{"compound": "W2V2Ge3Si5", "space_group": "Pm, no. 6", "method": "SevenNet-0 (machine-learned potential)", "G_VRH [GPa]": 67.74, "modulus of elasticity (Hill average) [GPa]": 181.4}
{"compound": "CoIr2Si6", "space_group": "Immm, no. 71", "method": "PET-OMat-S (machine-learned potential)", "G_VRH [GPa]": 42.21, "modulus of elasticity (Hill average) [GPa]": 116.5, "νH": 0.380, "longitudinal sound velocity vl (polycrystalline) [km s⁻¹]": 5.339, "polycrystalline shear wave velocity [km s⁻¹]": 2.347, "Debye temperature from elastic wave velocities [K]": 321.8}
{"compound": "In2GaAs3", "space_group": "P3m1, no. 156", "method": "DFT (r2SCAN)", "G_VRH [GPa]": 32.67, "modulus of elasticity (Hill average) [GPa]": 83.15, "elastic modulus C11 [GPa]": 109.1, "elastic modulus C12 [GPa]": 38.90, "elastic modulus C13 [GPa]": 32.85, "elastic modulus C33 [GPa]": 121.5}
{"compound": "CsLiNb2O6", "space_group": "P4/mmm", "method": "DFT (PBEsol)", "G_VRH [GPa]": 101.8, "modulus of elasticity (Hill average) [GPa]": 258.4, "elastic modulus C11 [GPa]": 333.4, "elastic modulus C12 [GPa]": 144.8, "elastic modulus C13 [GPa]": 82.91}
{"compound": "CdMnZnSe3", "space_group": "Imm2, no. 44", "method": "PET-OMat-S (machine-learned potential)", "remark": "not the ground state", "G_VRH [GPa]": 17.36, "modulus of elasticity (Hill average) [GPa]": 46.56}
{"compound": "LaCr2BO6", "space_group": "R32, no. 155", "method": "MACE-MPA-0 (machine-learned potential)", "remark": "not the ground state", "G_VRH [GPa]": 49.46, "modulus of elasticity (Hill average) [GPa]": 133.7, "elastic modulus C11 [GPa]": 263.2, "elastic modulus C12 [GPa]": 145.7, "elastic modulus C13 [GPa]": 82.70, "elastic modulus C33 [GPa]": 220.2}
{"compound": "YAlN2", "space_group": "C2/m, no. 12", "method": "PET-OMAD-S (machine-learned potential)", "G_VRH [GPa]": 57.41, "modulus of elasticity (Hill average) [GPa]": 150.1, "νH": 0.307, "longitudinal sound velocity vl (polycrystalline) [km s⁻¹]": 6.891, "polycrystalline shear wave velocity [km s⁻¹]": 3.635, "Debye temperature from elastic wave velocities [K]": 505.1}
{"compound": "NbMo4", "space_group": "R-3m", "method": "PET-OMAD-S (machine-learned potential)", "G_VRH [GPa]": 33.41, "modulus of elasticity (Hill average) [GPa]": 95.49, "elastic modulus C11 [GPa]": 319.4, "elastic modulus C12 [GPa]": 155.9, "elastic modulus C13 [GPa]": 173.5, "elastic modulus C33 [GPa]": 381.1}
{"compound": "Al3P2Sb", "space_group": "P3m1, no. 156", "method": "DFT (r2SCAN)", "G_VRH [GPa]": 43.52, "modulus of elasticity (Hill average) [GPa]": 109.4, "elastic modulus C11 [GPa]": 139.6, "elastic modulus C12 [GPa]": 44.42, "elastic modulus C13 [GPa]": 37.95}
{"compound": "Ge3Si", "space_group": "P-4m2, no. 115", "method": "GFN1-xTB (tight binding)", "G_VRH [GPa]": 36.12, "modulus of elasticity (Hill average) [GPa]": 92.94, "elastic modulus C11 [GPa]": 125.3, "elastic modulus C12 [GPa]": 38.51, "elastic modulus C13 [GPa]": 54.43, "elastic modulus C33 [GPa]": 108.1}
{"compound": "Li2AgAl", "space_group": "Fm-3m, no. 225", "method": "PET-MAD-S 1.6 (machine-learned potential)", "G_VRH [GPa]": 17.67, "modulus of elasticity (Hill average) [GPa]": 46.35, "elastic modulus C11 [GPa]": 44.18, "elastic modulus C12 [GPa]": 39.40, "elastic modulus C44 [GPa]": 48.05, "νH": 0.311}
{"compound": "Na3ClI2", "space_group": "P-3m1", "method": "SevenNet-0 (machine-learned potential)", "G_VRH [GPa]": 8.75, "modulus of elasticity (Hill average) [GPa]": 22.43, "elastic modulus C11 [GPa]": 28.60, "elastic modulus C12 [GPa]": 11.46, "elastic modulus C13 [GPa]": 11.96, "elastic modulus C33 [GPa]": 26.04}